Q: What does DFT-LDA give for a 2D sheet of Cu1 O2 Sn1 (P4mm, #99) (N = 3 layers)?
A: The cleavage energy is 0.25 J m⁻².

Task: estimate the SevenNet-0 (machine-learned potential) result for the (10-10) face of Ge1 Pd1 Ti1 (P-62m, #189) (thickness t = 3.8 Å).
Answer: surface energy 1.45 J m⁻²